Simulation summary

Calculations on an O atom (bonded to 3 Ga; 1.92 Å from the defect) at an O vacancy holding two H (charge +2; as one H on metal and a hydroxyl; the missing O was bonded to 1 In, 1 Ga and 1 Zn; nearest metals Ga at 2.0 Å, In at 2.2 Å, Zn at 2.2 Å, Ga at 3.2 Å and Ga at 3.8 Å) in amorphous InGaZnO_x (In/Ga/Zn molar ratio 1/4/1) with r²SCAN (remark: such values missed their lab check; a learned potential made the glass) yield a ¹⁷O quadrupolar coupling constant C_Q of 3.36 MHz and an EFG tensor asymmetry of 0.64.

Calculations on an O atom (bonded to 1 In, 1 Ga and 2 Zn; 2.80 Å from the defect) at an O vacancy (charge +2; the missing O was bonded to 2 In, 1 Ga and 1 Zn; nearest metals In at 2.1 Å, Ga at 2.2 Å, In at 2.3 Å, Zn at 2.6 Å and In at 3.2 Å) in amorphous InGaZnO_x (In/Ga/Zn molar ratio 2/3/1) with LAK on r2SCAN geometries (remark: such values missed their lab check; a learned potential made the glass; the sign means little, as η is near 1) yield a ¹⁷O quadrupolar coupling constant C_Q of -2.92 MHz.

Calculations on an O atom (bonded to 1 In and 2 Ga; 3.88 Å from the defect) at an O vacancy holding two H (charge 0; as two H on metals; the missing O was bonded to 1 In, 1 Ga and 1 Zn; nearest metals Zn at 1.8 Å, Ga at 2.1 Å, In at 2.6 Å, Ga at 3.1 Å and Ga at 3.2 Å) in amorphous InGaZnO_x (In/Ga/Zn molar ratio 1/2/1) with r²SCAN (remark: such values missed their lab check; a learned potential made the glass) yield a ¹⁷O quadrupolar coupling constant C_Q of 5.39 MHz and an EFG tensor asymmetry of 0.48.

Calculations on an O atom (neighbours In at 2.07 Å (which has 5 O), In at 2.10 Å (5 O), In at 2.13 Å (5 O); 2.63 Å from the defect) at an O vacancy (charge 0; the missing O was bonded to 3 In and 1 Zn; nearest metals In at 1.6 Å, In at 2.1 Å, In at 2.4 Å, Zn at 2.7 Å and In at 3.7 Å) in a-In-Zn-O (cation ratio In:Zn = 2:1) with r²SCAN (remark: such values missed their lab check; a learned potential made the glass; it may ionize in a larger cell) yield a ¹⁷O quadrupolar coupling constant C_Q of 4.53 MHz and an EFG tensor asymmetry of 0.44.

Calculations on an O atom (bonded to 2 In and 1 Ga; 3.65 Å from the defect) at interstitial H (charge +1; as a hydroxyl; nearest metals In at 2.7 Å, In at 2.7 Å, In at 2.7 Å, In at 3.2 Å and In at 3.2 Å) in amorphous In-Ga-Zn oxide (In:Ga:Zn = 10:1:1) with LAK on r2SCAN geometries (remark: such values missed their lab check; a learned potential made the glass; the structure isn't a minimum in HSE06) yield a ¹⁷O quadrupolar coupling constant C_Q of 3.62 MHz.

Calculations on an O atom (bonded to 4 In; 2.76 Å from the defect) (the higher in coupling of 2 such) at an O vacancy holding one H (charge +1; as H on metal; the missing O was bonded to 4 In; nearest metals In at 2.0 Å, In at 2.2 Å, In at 2.4 Å, In at 2.6 Å and In at 3.3 Å) in a-In-Ga-O (cation ratio In:Ga = 3:1) with r²SCAN (remark: such values missed their lab check; a learned potential made the glass) yield a ¹⁷O quadrupolar coupling constant C_Q of 3.63 MHz and an EFG tensor asymmetry of 0.26.

With r²SCAN, we obtain for an O atom (bonded to 4 Zn; 2.78 Å from the defect) at an O vacancy holding two H (charge 0; as two H on metals; the missing O was bonded to 4 Zn; nearest metals Zn at 1.6 Å, Zn at 2.1 Å, Zn at 2.1 Å, Zn at 2.7 Å and Zn at 3.5 Å) in a-Ga-Zn-O (cation ratio Ga:Zn = 1:5) (remark: such values missed their lab check; a learned potential made the glass; includes a lasting rearrangement of the glass) a ¹⁷O quadrupolar coupling constant C_Q of -1.12 MHz and an EFG tensor asymmetry of 0.49.

With r2SCAN with semicore states, we obtain for an O atom (bonded to 2 In and 2 Zn at 1.94 to 2.17 Å) in a-In-Zn-O (cation ratio In:Zn = 1:1) (defect-free, quenched sample 6) (remark: such values missed their lab check; a learned potential made the glass) a ¹⁷O quadrupolar coupling constant C_Q of 3.19 MHz.